Computed values

Q: What does DFT-r2SCAN give for TiP-type MoC (P = 8 GPa)?
A: The change in volume is -2.128 %.

Q: What does DFT-HSE06 give for ordered Mg0.5Cd0.5GeAs2 (space group I-4) (P = 3 GPa)?
A: The change in volume is -4.388 %.

Q: What does DFT-r2SCAN give for Pd2CuSn4 intermetallic (space group R-3m) (P = 3 GPa)?
A: The change in volume is -2.968 %.

Task: estimate the DFT-r2SCAN result for ordered LiCl0.5Br0.5 (space group P-4m2) (P = 0.5 GPa).
Answer: change in volume -2.012 %

Q: What does DFT-r2SCAN give for NbPd2Al intermetallic (space group P4/mmm) (P = 4 GPa)?
A: The change in volume is -1.998 %.

Q: What does DFT-r2SCAN give for ordered Ge0.75Si0.25 (space group P-4m2) (P = 4 GPa)?
A: The change in volume is -4.584 %.

Task: estimate the DFT-r2SCAN result for ordered Mg0.5Zn0.5O (space group R3m) (P = 5 GPa).
Answer: change in volume -3.303 %

Task: estimate the DFT-r2SCAN result for GaAlP2 (space group P-4m2) (at 1.5 GPa).
Answer: change in volume -1.607 %

Task: estimate the DFT-r2SCAN result for CdHg3ZnS5 (space group R3m) (at 1.5 GPa).
Answer: change in volume -2.302 %

Q: What does DFT-r2SCAN give for ordered Mg0.5Cd0.5S (space group R3m) (P = 3 GPa)?
A: The change in volume is -4.401 %.

Task: estimate the DFT-r2SCAN result for ordered Sc0.5Al0.5N (space group R3m) (P = 4 GPa).
Answer: change in volume -2.232 %

Q: What does HSE06+D3 give for ZrSnSSe3 (space group P3m1) (P = 2 GPa)?
A: The change in volume is -7.071 %.

Task: estimate the DFT-r2SCAN result for Co4PtNi intermetallic (space group P6/mmm) (P = 12 GPa).
Answer: change in volume -4.875 %

Task: estimate the r2SCAN+D3(BJ) result for 1T-HfSe2 (space group P-3m1) (P = 1.5 GPa).
Answer: change in volume -4.127 %

Task: estimate the DFT-r2SCAN result for gallium aluminum phosphide (Ga2AlP3) (space group I-4m2) (P = 3 GPa).
Answer: change in volume -3.094 %

Q: What does DFT-r2SCAN give for moissanite-6H (SiC) (P = 7.5 GPa)?
A: The change in volume is -3.059 %.

Q: What does DFT-r2SCAN give for Co4NiPtGa6 intermetallic (space group I4/mmm) (P = 5 GPa)?
A: The change in volume is -2.408 %.

Q: What does DFT-r2SCAN give for ordered LaRuGe0.5Si0.5 (space group P4mm) (P = 8 GPa)?
A: The change in volume is -8.522 %.

Q: What does rev-vdW-DF2 give for gallium aluminum oxide (GaAlO3) (space group R3m) (P = 1.5 GPa)?
A: The change in volume is -4.324 %.

Q: What does DFT-HSE06 give for potassium barium tantalum oxide (K2BaTa2O7) (space group I4/mmm) (P = 16 GPa)?
A: The change in volume is -10.45 %.

Q: What does DFT-r2SCAN give for wurtzite CdS (space group P63mc) (at 3 GPa)?
A: The change in volume is -4.345 %.

Q: What does DFT-HSE06 give for ordered Si0.5Ge0.5 (space group P3m1) (P = 6 GPa)?
A: The change in volume is -5.963 %.

Q: What does DFT-r2SCAN give for GaAl2Sb3 (space group I-4m2) (at 1.5 GPa)?
A: The change in volume is -2.536 %.

Q: What does DFT-r2SCAN give for NbMoCN (space group R3m) (P = 10 GPa)?
A: The change in volume is -3.119 %.